Computed values

We ran DFT-PBEsol on N$_{2}$NbV (#25) (+1.5% [010] uniaxial strain, lateral dimensions fixed) and found that its calculated electronic band gap is 0.0 eV.
When Ag$_{4}$Nb (#87) is calculated with DFT-PBEsol, the B$_{0}$ is 142 GPa.
When S$_{2}$Se$_{4}$TiZr$_{2}$ (#156) is calculated with r2SCAN+D3(BJ), the mean atomic volume is 23 A^3/atom.
When Mg2Zn2SSe2Te (Amm2) is calculated with MS2, the directional harmonic mean hole mass ⟨1/m$_{h}$*⟩⁻¹ is 0.352 m0.
When Pb$_{3}$S$_{5}$Zn$_{2}$ (#139) is calculated with DFT-r2SCAN, the mean atomic volume is 23 A^3/atom.
We ran DFT-PBEsol on ordered In$_{0.6}$Al$_{0.4}$P (#160) (remark: doubtful) and found that its electron band mass is 0.37 m0.
When Ag$_{3}$Au$_{4}$Pd (#139) (+2.4% equibiaxial strain in (001), other strain components zero) is calculated with SevenNet-l3i5 (machine-learned potential), the E$_{strain}$ is 15.39 meV/atom and the mean in-plane stress σ$_{∥}$ (positive = tensile) is 5.423 GPa.
We ran DFT-PBEsol on Co$_{2}$Pt$_{2}$Rh$_{3}$ (#12) and found that its magnetic moment per atom is 0.7 μ_B/atom.
We ran rev-vdW-DF2 on ScTaZn$_{4}$ (#186) and found that its average DOS within approximately ±0.4 eV of the Fermi level is 0.972 states/eV per atom.
When vanadium(IV) telluride (#187) (spin-unpolarized) is calculated with r2SCAN+rVV10, the lattice parameter a is 3.580 angstrom, the c lattice constant is 21.28 angstrom, the ρ$_{calc}$ is 6.457 g/cm^3 and the mean nearest-neighbor separation is 2.691 angstrom.
When delafossite copper indium oxide (#166) (under +1.5% shear between [1-100] and [11-20]) is calculated with DFT-HSE06, the electron band mass is 0.46 m0.
We ran r2SCAN+D3(BJ) on FeTaTe$_{2}$ (#156) (FM configuration) and found that its magnetic moment per atom is 0.2 μ_B/atom.